First-principles data

## InSbTe3 [Cmc2_1, orthorhombic]
r2SCAN+D3(BJ) results
E_form: -0.26 eV atom⁻¹

## CrAlGa3 [R-3m, rhombohedral]
SevenNet-0 (machine-learned potential) results
E_form: -0.13 eV atom⁻¹

## ordered In0.125Ga0.875Sb [F-43m, cubic]
hybrid DFT (HSE06) results
E_form: -0.24 eV atom⁻¹

## TiCuAl6 [P4/mmm, tetragonal]
hybrid DFT (HSE06) results
E_form: -0.18 eV atom⁻¹

## SrMg6In2 [P4/mmm]
DFT (r2SCAN) results
E_form: -0.19 eV atom⁻¹

## Al5N3P2 [R-3m, rhombohedral]
DFT-PBEsol results
E_form: -0.67 eV atom⁻¹

## CaIrCu [Imma, orthorhombic]
vdW-DF-cx results
remark: doubtful: it includes the strain energy of another functional's geometry
E_form: -0.32 eV atom⁻¹

## Hg2Ag3 [C2/m]
BEEF-vdW results
E_form: 0.13 eV atom⁻¹

## ordered BeHg0.5Zn0.5Te2 [Cm, monoclinic]
r2SCAN+SOC results
remark: doubtful: it includes the strain energy of another functional's geometry
E_form: -0.36 eV atom⁻¹

## Zn3In3As2PTe3 [Cm, monoclinic]
hybrid DFT (HSE06) results
E_form: -0.47 eV atom⁻¹

## ordered Cd0.125Hg0.5Zn0.375Te [R3m, rhombohedral]
PET-OMat-S (machine-learned potential) results
E_form: -0.30 eV atom⁻¹

## Ti3RePt2 [P4/mmm, tetragonal]
hybrid DFT (HSE06) results
E_form: -0.87 eV atom⁻¹